Computed values

| Formula | Symmetry | System | Functional | Remark | Result |
|---|---|---|---|---|---|
| monoclinic CaBi2RuO8 | P2/m | - | r2SCAN meta-GGA | - | centroid of the Ca-projected phonon DOS 240 cm-1; centroid of the Bi-projected phonon DOS 133 cm-1; centroid of the Ru-projected phonon DOS 237 cm-1; centroid of the O-projected phonon DOS 371 cm-1 |
| tetragonal BaZn2Sn2 | P4/nmm | - | r2SCAN meta-GGA | - | mean onsite force constant of the barium atoms 58 N/m; mean onsite force constant of the zinc atoms 57 N/m; mean onsite force constant of the tin atoms 85 N/m |
| monoclinic Ba3In2As4 | C2/m | calculated at 300 K | r2SCAN+rVV10 | - | upper cut-off frequency enclosing 50% of the integrated spectral thermal conductivity κ(ω) 38 cm-1; upper cut-off frequency enclosing 90% of the integrated spectral thermal conductivity κ(ω) 93 cm-1 |
| orthorhombic Sr(N3)2 | Fddd | - | r2SCAN meta-GGA | - | specific heat at constant volume at 298 K 0.689 J/g·K |
| orthorhombic Sn2SeS | Pmn2_1 | p-type transport | HSE06+SOC | - | maximum S²σ/τ at 300 K 9.4 ×10¹⁰ W/(m K² s); maximum S²σ/τ at 600 K 19 ×10¹⁰ W/(m K² s); maximum S²σ/τ at 900 K 31 ×10¹⁰ W/(m K² s) |
| orthorhombic Cu2CdSnTe2S2 | Fmm2 | - | r2SCAN+SOC | The undoped crystal's own electrons and holes change the coefficient by 10 μV/K or more up to 10¹⁹ per cm³ at 300 K, up to 10²⁰ at 600 K and up to 10²⁰ at 900 K, and the second set's often at heavier doping and lower temperature too. Those values, of which some even have their sign reversed, hang on the gap, and on giving electrons and holes the same relaxation time. r2SCAN usually makes a gap too narrow. HSE06 gives these bands a gap of 0.53 eV | Seebeck coefficient S (undoped, DOS scattering, 300 K) -95 μV/K; Seebeck coefficient S (undoped, DOS scattering, 600 K) -92 μV/K; Seebeck coefficient S (undoped, DOS scattering, 900 K) -89 μV/K |
| chalcopyrite ZnGeSb2 | I-42d | - | r2SCAN+rVV10 | - | √⟨u²⟩ per Cartesian component for Zn at 0 K 0.049 Å; √⟨u²⟩ per Cartesian component for Ge at 0 K 0.043 Å; √⟨u²⟩ per Cartesian component for Sb at 0 K 0.039 Å |
| PtO | P42/mmc | holes | r2SCAN+SOC | The undoped crystal's own electrons and holes change the coefficient by 10 μV/K or more up to 10²⁰ per cm³ at 300 K, up to 10²¹ at 600 K and up to 10²¹ at 900 K, and the second set's often at heavier doping and lower temperature too. Those values hang on the overlap, and on giving electrons and holes the same relaxation time. r2SCAN can close a real gap | maximum S²σ/τ at 300 K 19 ×10¹⁰ W/(m K² s); maximum S²σ/τ at 600 K 54 ×10¹⁰ W/(m K² s); maximum S²σ/τ at 900 K 74 ×10¹⁰ W/(m K² s) |
| TaRh2 | Pnma | - | r2SCAN meta-GGA | - | RMS atomic displacement (Ta, a axis, 298 K) 0.063 Å; rms vibrational amplitude of Ta in the b direction at 298 K 0.064 Å; rms displacement of Ta along c at 298 K 0.064 Å; RMS atomic displacement (Rh, a axis, 298 K) 0.068 Å; rms vibrational amplitude of Rh in the b direction at 298 K 0.067 Å; rms displacement of Rh along c at 298 K 0.069 Å |
| hexagonal CaPdTe | P6_3/mmc | p-type transport | HSE06+SOC | - | Seebeck coefficient (1e+18 cm⁻³ doping, 600 K) 126 μV/K; Seebeck coefficient (1e+19 cm⁻³ doping, 600 K) 178 μV/K; Seebeck coefficient (1e+20 cm⁻³ doping, 600 K) 92 μV/K |
| orthorhombic Bi2SiO5 | Cmc2_1 | - | r2SCAN meta-GGA | - | centroid of the Bi-projected phonon DOS 107 cm-1; centroid of the Si-projected phonon DOS 571 cm-1; centroid of the O-projected phonon DOS 430 cm-1 |
| orthorhombic Bi2Ga2Cr2O9 | Pbam | - | r2SCAN+U | has imaginary modes | most negative phonon frequency -43 cm-1; highest lattice vibrational frequency 874 cm-1; frequency of the highest longitudinal optical (LO) mode at the Γ point 874 cm-1 |
| Pr2Zr2O7 | Fd-3m | at 300 K | r2SCAN meta-GGA | - | force from third-order IFCs as % of that from second-order IFCs at classical thermal displacements 14; percentage of the inverse lifetime of heat-carrying phonons due to four-phonon collisions 15; tunnelling contribution as a percentage of thermal conductivity 30 |
| Hf3AlN | Cmcm | - | r2SCAN meta-GGA | without LO-TO splitting | maximum zone-center phonon frequency (no LO-TO splitting) 531 cm-1 |
| VPt3 | Pm-3m | at 300 K | r2SCAN meta-GGA | - | force from third-order IFCs as % of that from second-order IFCs at classical thermal displacements 16; percentage of the inverse lifetime of heat-carrying phonons due to four-phonon collisions 7; tunnelling contribution as a percentage of thermal conductivity 2 |
| rhombohedral CdSnF6 | R-3 | p-type transport | r2SCAN+SOC | - | Seebeck coefficient (1e+18 cm⁻³ doping, 300 K) 832 μV/K; Seebeck coefficient (1e+19 cm⁻³ doping, 300 K) 634 μV/K; Seebeck coefficient (1e+20 cm⁻³ doping, 300 K) 436 μV/K; Seebeck coefficient (1e+21 cm⁻³ doping, 300 K) 239 μV/K |
| orthorhombic LaRhGe2 | Cmcm | - | r2SCAN meta-GGA | - | pressure coefficient of the highest-frequency mode 3.8 cm-1/GPa; mode Grüneisen parameter of the highest-frequency phonon 1.58; lowest mode gamma of vibrations at 50 cm-1 or higher 0.1; bulk modulus of elasticity 106 GPa |
| monoclinic Ca2VO3(AsO4) | Cm | calculated at 300 K | r2SCAN meta-GGA | - | phonon frequency at 50% of cumulative κ_lat (grain size 100 nm) 85 cm-1; phonon frequency at 90% of cumulative κ_lat (grain size 100 nm) 262 cm-1 |
| Pd3Si | Pnma | - | r2SCAN+SOC | The undoped crystal's own electrons and holes change the coefficient by 10 μV/K or more up to 10²¹ per cm³ at 300 K, up to 10²¹ at 600 K and up to 10²¹ at 900 K, and the second set's often at heavier doping and lower temperature too. Those values, of which some even have their sign reversed, hang on the overlap, and on giving electrons and holes the same relaxation time | intrinsic σ/τ along c at 300 K 130 ×10¹⁸ per Ω m s; intrinsic σ/τ along c at 600 K 130 ×10¹⁸ per Ω m s; intrinsic σ/τ along c at 900 K 140 ×10¹⁸ per Ω m s |
| tetragonal Ag2CuTaTe4 | P-42m | - | r2SCAN and r2SCAN+rVV10 | signs depend on the cell's orientation | clamped-ion electro-optic coefficient r63 -0.84 pm/V; clamped-ion electro-optic coefficient r41 -0.76 pm/V |
| orthorhombic Ca2GaRhO5 | Cmc2_1 | - | r2SCAN meta-GGA | - | √⟨u²⟩ per Cartesian component for Ca at 298 K 0.081 Å; √⟨u²⟩ per Cartesian component for Ga at 298 K 0.070 Å; √⟨u²⟩ per Cartesian component for Rh at 298 K 0.057 Å; √⟨u²⟩ per Cartesian component for O at 298 K 0.078 Å |
| trigonal Dy2O2(CN2) | P-3m1 | calculated at 600 K | r2SCAN meta-GGA | - | heat-carrier mean free path (median) 12 nm; median speed of heat-carrying phonons 2.6 km s⁻¹; median phonon scattering time for heat-carrying modes 4.4 ps |
| CuPdP2O7 | C2/c | - | r2SCAN meta-GGA | - | √⟨u²⟩ per Cartesian component for Cu at 298 K 0.088 Å; √⟨u²⟩ per Cartesian component for Pd at 298 K 0.078 Å; √⟨u²⟩ per Cartesian component for P at 298 K 0.075 Å; √⟨u²⟩ per Cartesian component for O at 298 K 0.100 Å |
| monoclinic CuScS2 | C2/m | calculated at 300 K | r2SCAN meta-GGA | - | heat-carrier mean free path (median) 47 nm; median speed of heat-carrying phonons 2.8 km s⁻¹; median phonon scattering time for heat-carrying modes 13 ps |